{"formula": "Cs2RbScF6", "sg": "Fm-3m, cubic", "case": "at the lattice parameters of Cs2RbAlF6", "xc": "r2SCAN", "total (electronic + ionic) dielectric constant": 7.9}
{"formula": "TaRuC", "sg": "P-62m, hexagonal", "case": "at the lattice parameters of ZrRuC", "xc": "HSE06", "average DOS within approximately ±0.2 eV of the Fermi level [states/eV per atom]": 0.449}
{"formula": "NbMo", "sg": "Imma, orthorhombic", "xc": "r2SCAN", "average DOS within approximately ±0.4 eV of the Fermi level [states/eV per atom]": 0.691, "maximum zone-centre phonon frequency ω_max of the modelled cell [cm^-1]": 258.8}
{"formula": "Zr2MoAg", "sg": "P4/mmm, tetragonal", "xc": "SevenNet-l3i5 (machine-learned potential)", "remark": "doubtful: it relaxed to a cell whose proportions differ from the given one's by over 8%", "single-crystal elastic constant C44 [GPa]": 25.56, "ν (Hill average)": 0.407, "longitudinal sound speed in the polycrystalline material [km/s]": 4.240, "shear sound speed (polycrystalline) [km/s]": 1.678, "Debye temperature (elastic) [K]": 208.6}
{"formula": "B2 ZrZn", "xc": "r2SCAN", "remark": "doubtful", "resistivity ρ at 300 K [micro-ohm cm]": 27.9}
{"formula": "Mg2Ti4CN", "sg": "P-3m1, trigonal", "xc": "HSE12s", "average DOS within approximately ±0.2 eV of the Fermi level [states/eV per atom]": 0.452}
{"formula": "RbMgN3O6", "sg": "R3, rhombohedral", "xc": "r2SCAN+D3(BJ)-ATM", "softest optical mode frequency at q = 0 (negative if unstable) [cm^-1]": 84.87, "mean clamped-ion dielectric constant": 2.673, "long-wavelength refractive index n∞ averaged over polarisation directions": 1.635, "linear birefringence (e-ray index minus o-ray index)": -0.023}
{"formula": "SiSSe", "sg": "Ima2", "case": "-1% biaxial strain in the (010) plane", "xc": "r2SCAN+D3(BJ)", "softest optical mode frequency at q = 0 (negative if unstable) [cm^-1]": 65.48}
{"formula": "BaZnO2", "sg": "Cmcm", "case": "at 15 GPa", "xc": "PET-OMat-S (machine-learned potential)", "directionally averaged lattice thermal conductivity κL at room temperature [W m⁻¹ K⁻¹]": 7.586, "mean κ_lat of the monoisotopic crystal at room temperature [W m⁻¹ K⁻¹]": 7.682}
{"formula": "InAlSb2", "sg": "P3m1, trigonal", "case": "(11-20) plane strained biaxially by +4.5%, remaining dimensions unchanged", "xc": "HSE06", "remark": "doubtful: the gap is so narrow that the bands may be crossed or inverted", "computed minimum direct band gap [eV]": 0.116}
{"formula": "YAg3P", "sg": "P4mm, tetragonal", "case": "at the lattice parameters of YPt3P", "xc": "r2SCAN", "average DOS within approximately ±0.2 eV of the Fermi level [states/eV per atom]": 0.335, "ħω_p (directional average) [eV]": 4.523, "bare in-plane plasma frequency ωp,ab [eV]": 4.406, "c-axis Drude plasma frequency [eV]": 4.747, "mean ρ0 × λ over crystal directions [10⁻¹⁶ Ω m²]": 17.00, "basal-plane ρλ [10⁻¹⁶ Ω m²]": 16.13}
{"formula": "Bi4S4ICl3", "sg": "P3m1, trigonal", "xc": "SOGGA", "remark": "doubtful: it includes the strain energy of another functional's geometry", "ΔE_mix vs. P3m1 BiSCl and P3m1 BiSI [meV per atom]": 1.688}
{"formula": "Zr2TaSn", "sg": "Cmcm", "xc": "HSE06", "average DOS within approximately ±0.2 eV of the Fermi level [states/eV per atom]": 0.654}
{"formula": "wurtzite zinc telluride", "xc": "LDA", "relative energy vs. the sphalerite-type polymorph [meV per atom]": 6.89}
{"formula": "PbZn3TeSe3", "sg": "Pm, monoclinic", "xc": "r2SCAN50", "atomic volume [A^3/atom]": 26.7}
{"formula": "BaAgBr3", "sg": "C2/m, monoclinic", "xc": "HSE06", "computed band gap [eV]": 4.07}
{"formula": "BaAuO4", "sg": "P-1, triclinic", "xc": "LDA+U", "remark": "doubtful", "hole effective mass mh* harmonically averaged over directions [mₑ]": 2.327}
{"formula": "wurtz-kesterite copper zinc silicon sulfide", "case": "(001) plane strained biaxially by +1.5%, remaining dimensions unchanged", "xc": "r2SCAN", "mean nearest-neighbour distance [angstrom]": 2.220, "minimum first-shell coordination distance d_min of Si [angstrom]": 2.158, "maximum first-shell Si–neighbour separation r_max [angstrom]": 2.162}
{"formula": "Sn2Ge5Si", "sg": "P3m1, trigonal", "xc": "PBEsol", "remark": "without LO-TO splitting", "ω_max(Γ) [cm^-1]": 367}
{"formula": "Ag2PbBr4", "sg": "C2/m, monoclinic", "xc": "RS-DDH", "computed band gap [eV]": 4.07}
{"formula": "Au3Li", "sg": "P4/mmm, tetragonal", "case": "at the lattice parameters of Au3Zn", "xc": "r2SCAN", "remark": "doubtful", "mean magnitude of the group velocity on the Fermi surface [10⁵ m/s]": 9.583}
{"formula": "Mo8Pd", "sg": "I4/mmm, tetragonal", "xc": "MACE-MPA-0 (machine-learned potential)", "single-crystal elastic constant C44 [GPa]": 71.61, "ν (Hill average)": 0.381, "longitudinal sound speed in the polycrystalline material [km/s]": 5.877, "shear sound speed (polycrystalline) [km/s]": 2.574, "Debye temperature (elastic) [K]": 345.6}
{"formula": "CaLaSi2", "sg": "Cmcm, orthorhombic", "xc": "PET-OMAD-S (machine-learned potential)", "B0 [GPa]": 54}
{"formula": "MgHf4InC2", "sg": "P-6m2, hexagonal", "xc": "SevenNet-0 (machine-learned potential)", "E_form [eV/atom]": -0.65}
{"formula": "Hg2SnGeP4", "sg": "I-4, tetragonal", "xc": "PBEsol", "atomic volume [A^3/atom]": 23.5}
{"formula": "Sc2NiZn", "sg": "Amm2, orthorhombic", "xc": "PBEsol", "average DOS within approximately ±0.2 eV of the Fermi level [states/eV per atom]": 0.869, "mean magnitude of the group velocity on the Fermi surface [10⁵ m/s]": 2.491}
{"formula": "chalcopyrite CuGaSe2", "sg": "I-42d", "case": "-0.8% uniaxial strain along [100]", "xc": "CHGNet 0.3.0+D3(BJ) (machine-learned potential)", "remark": "without LO-TO splitting", "ω_max(Γ) [cm^-1]": 201, "measured": "unstrained CuGaSe2 (chalcopyrite, I-42d): highest zone-centre phonon 273 cm⁻¹ (single crystal, E mode, Raman)"}
{"formula": "LaYP2", "sg": "P4/mmm, tetragonal", "xc": "PBEsol", "B0 [GPa]": 83}
{"formula": "COS", "sg": "R3m", "case": "at 1.5 GPa", "xc": "HSE06+D3", "softest optical mode frequency at q = 0 (negative if unstable) [cm^-1]": 119.8}
{"formula": "CaZnHf2O6", "sg": "Imm2", "xc": "r2SCAN", "remark": "without LO-TO splitting", "ω_max(Γ) [cm^-1]": 805}
{"formula": "Cd3ZnS3Te", "sg": "P3m1, trigonal", "xc": "PBE0", "computed minimum direct band gap [eV]": 1.286}
{"formula": "MgCd7SSe7", "sg": "P3m1", "case": "-0.5% biaxial strain in the (0001) plane", "xc": "DD-PBE0", "computed minimum direct band gap [eV]": 1.788}